Calculated properties

* SiC (P63mc, #186), Si substituting for C at the 30° C-core basal Shockley partial, 4H polytype, Burgers vector 1/3⟨1-100⟩, line along ⟨11-20⟩, glide plane (0001), core structure: glide set, with its core atoms paired along the line, one defect per 12.3 Å of line: HSE06 on r2SCAN geometries (remark: the same calculation in r2SCAN missed its lab check in Si) binding energy to the dislocation (positive if they attract, charge 0) 2.25 eV, binding energy to the dislocation (positive if they attract, charge +1) 2.82 eV
* Si (Fd-3m, #227), Mg interstitial at the 90° Shockley partial dislocation, Burgers vector 1/6⟨112⟩, line along ⟨110⟩, glide plane (111), core structure: glide set, with the single-period reconstruction, one defect per 15.4 Å of line: HSE06 on r2SCAN geometries (remark: the same calculation in r2SCAN missed its lab check; the clean core has a lower form, which was corrected for) binding energy to the dislocation (positive if they attract, Fermi level at mid-gap, charge +1 at the core and +2 in the bulk) 0.83 eV, binding energy to the dislocation (positive if they attract, charge +2) 0.70 eV, binding energy to the dislocation (positive if they attract, charge +1) 1.18 eV
* GaSb (F-43m, #216), Be_i at the Ga-terminated core of the 90° Shockley partial, Burgers vector 1/6⟨112⟩, line along ⟨110⟩, glide plane (111), core structure: glide set, with the double-period reconstruction, one defect per 17.3 Å of line: r2SCAN (remark: this method missed its lab check in Si; the core shifts or is rebuilt, so it depends on the defects' spacing) binding energy to the dislocation (positive if they attract, Fermi level 0.07 eV above the valence band) 0.78 eV, binding energy to the dislocation (positive if they attract, Fermi level 0.37 eV above the valence band) 0.61 eV
* GaAs (F-43m, #216), Ge_Ga substitutional defect at a 30° Shockley partial with Ga core, Burgers vector 1/6⟨112⟩, line along ⟨110⟩, glide plane (111), core structure: glide set, with its core atoms paired along the line, one defect per 16.0 Å of line: dielectric-dependent r2SCAN hybrid on r2SCAN geometries (remark: the same calculation in r2SCAN missed its lab check in Si; includes the potential of a charged line, which depends on the cell) binding energy to the dislocation (positive if they attract, charge +1) 0.78 eV
* AlN (P63mc, #186), Cr replacing Al at a mixed edge–screw threading dislocation with an a+c Burgers vector, slip vector 1/3⟨11-23⟩, slip plane (1-100), line sense [0001], minimum-energy core found, single defect in a cell 10.0 Å long along the line: r2SCAN (remark: this method missed its lab check in Si; may not be converged with the cell's size) binding energy to the dislocation (positive if they attract, charge 0) 1.78 eV, binding energy to the dislocation (positive if they attract, charge +1) 1.04 eV, binding energy to the dislocation (positive if they attract, charge -1) 2.13 eV
* InP (F-43m, #216), In-site Cu at a perfect (undissociated) screw dislocation, Burgers vector 1/2⟨110⟩, line along ⟨110⟩, core structure: glide set, reconstructed with a double period, one defect per 16.7 Å of line: r2SCAN (remark: this method missed its lab check in Si) binding energy to the dislocation (positive if they attract, Fermi level 0.25 eV above the valence band) 1.57 eV, binding energy to the dislocation (positive if they attract, Fermi level 0.93 eV above the valence band) 0.47 eV
* Nb (Im-3m, #229), substitutional S (Nb site) at the 1/2⟨111⟩ dislocation of screw character, dislocation with b = 1/2⟨111⟩ lying along ⟨111⟩, defect–image distance 8.5 Å along the line: r2SCAN on PBEsol geometries (remark: this method missed its lab check in other metals) binding energy to the dislocation (positive if they attract) 0.90 eV
* Ta (Im-3m, #229), Cu_Ta at the 71° mixed 1/2⟨111⟩ dislocation, dislocation with b = 1/2⟨111⟩ lying along ⟨111⟩ in the (110) slip plane, defect–image distance 8.5 Å along the line: r2SCAN on PBEsol geometries (remark: this method missed its lab check) binding energy to the dislocation (positive if they attract) 0.90 eV